First-principles data

| Crystal | Symmetry | System | Method | Remark | Specific surface energy [J/m²] |
|---|---|---|---|---|---|
| tetragonal perovskite NbSrO3 | I4/mcm | (1 0 0) face, film thickness 8.5 Å | DFT-HSE06 | doubtful: it includes the strain energy of another functional's geometry | 1.3 |